Computed values

DFT-PBEsol predicts that Lu_Zr (site 1 of 2) in a sheet of TaZr₂HfS₈ (1 in 4) has an energy of substitution of -0.41 eV.

PBE+D4 gives the (100) facet of AlGa₂Sb₃ in I4̄m2, #119 (4.4 Å film) an E_vac − E_VBM of 5.00 eV.

DFT-PBE predicts that AlGa3PAs2Sb in Cm has a longitudinal wave velocity of the polycrystalline aggregate of 4.941 km s⁻¹, a vt (polycrystal) of 2.899 km s⁻¹ and an elastic Debye temperature θD of 329.7 K.

DFT-PBE gives As_Te (site 2 of 5) in a sheet of Mo₄S₃Te₅ (20% As) (remark: doubtful) a vacuum work function of 4.97 eV.

DFT-PBEsol predicts that neutral Cd_Hg in HgCd₃Te₄ in Pm, #6 (32-atom cell, from the pure elements) has a defect formation energy of -0.50 eV.

DFT-PBE gives HgCdCs₂Cl₆ in Fm3̄m, #225 a ΔEf of -1.34 eV/atom.

DFT-PBE predicts that a neutral Sr vacancy (12-fold site) in Ba3Sr3GaBiO2 in P-4m2 (30-atom cell, from the pure elements) has a defect formation energy of 0.31 eV.

PET-OMAD-S (machine-learned potential) gives HfNbN2 in P-6m2 an elastic stiffness coefficient c44 of 126.7 GPa, a ν_VRH of 0.276, a longitudinal wave velocity of the polycrystalline aggregate of 6.270 km s⁻¹, a vt (polycrystal) of 3.486 km s⁻¹ and an elastic Debye temperature θD of 521.6 K.

PBEsol+U predicts that Ni₂CdO₄ in Fd3̄m, #227 has a near-Fermi-level density of states (DOS, window half-width ≈ 0.4 eV) of 0.453 states/eV per atom, a spin polarisation in the vicinity of the Fermi level of 99.72 % and a maximum local spin moment of 1.350 μB.

MACE-MPA-0 (machine-learned potential) gives ZnMgSi₂O₆ in R3, #146 an isotropic shear modulus μ (Hill approximation) of 89.52 GPa, a Young's modulus (Voigt–Reuss–Hill average) of 230.1 GPa, an elastic stiffness coefficient c11 of 392.2 GPa, an elastic stiffness coefficient c12 of 142.0 GPa, an elastic stiffness coefficient c13 of 71.85 GPa and an elastic stiffness coefficient c33 of 288.1 GPa.

DFT (LDA) predicts that the (112̄0) facet of AlGaHgO₄ in R3m, #160 (4.7 Å film) has a theoretical minimum direct band gap of 1.786 eV.

DFT-PBEsol gives the (112̄0) facet of Al₄GaAs₄Sb in R3m, #160 (4.1 Å film) a conduction band minimum below the vacuum level of 3.78 eV.

WC predicts that LaCr2BO6 in R32 has a theoretical widest band gap in the vicinity of the Fermi level of 1.288 eV and a theoretical E_LUMO − E_HOMO of 1.288 eV.

revPBE gives the (100) facet of rutile SnO₂ in P4₂/mnm, #136 (9.5 Å film) (remark: doubtful: it includes the strain energy of another functional's geometry) a surface energy γ of 0.88 J/m^2.

HSE06@PBE gives the (010) facet of SnSiO₄ in Pc, #7 (16.0 Å film) a theoretical minimum direct band gap of 4.632 eV.

DFT-PBE gives neutral Sc_In in InSc₂N₃ in Immm, #71 (under +2.4% of biaxial strain in the (001) plane ({110} on the underlying cubic axes), 30-atom cell, from the pure elements) (remark: doubtful: it includes the strain energy of another functional's geometry) a defect formation energy of -4.81 eV.

DFT-PBEsol predicts that F substituting for N (next to 6 Nb) in TaNbN2 in P-6m2 (25% F) has a lattice parameter along the a axis of 2.915 Å, a c of 13.65 Å, an average of the 6 shortest interatomic distances from the doping site of 2.536 Å and a volume change per atom of 17.91 %.

DFT (LDA) gives V₂NbTa₃N₆ in P3, #143 an average volume per atom of 10.4 Å3/atom.

PET-OMat-S+D3(BJ) (machine-learned potential) gives In3GaSe2S2 in Pm a ΔEf of -0.55 eV/atom.

MACE-MPA-0 (machine-learned potential) gives W2MoO9 in Cmmm an average volume per atom of 15.6 Å3/atom.

optB88-vdW predicts that the (110) facet of Ir (4.1 Å film) (remark: doubtful: it includes the strain energy of another functional's geometry) has a surface energy γ of 3.12 J/m^2.

SCAN predicts that a neutral Se vacancy in PdSeS in P21/c (24-atom cell, from the pure elements) (remark: doubtful: it includes the strain energy of another functional's geometry) has a defect formation energy of 1.83 eV.

DFT-PBE predicts that the (100) surface of PtNiGeSi in Pmn21 (7.1 Å film) has a near-Fermi-level density of states (DOS, window half-width ≈ 0.2 eV) of 0.488 states/eV per atom.

DFT-PBEsol predicts that NiPd in C2/m, #12 has a lattice parameter along the a axis of 8.775 Å, a length of lattice vector b of 2.661 Å, a c of 4.440 Å, a ρ_calc of 10.87 g/cm^3, an average distance from each atom to its closest neighbor of 2.510 Å and a lattice parameter β (conventional cell) of 103.3 deg.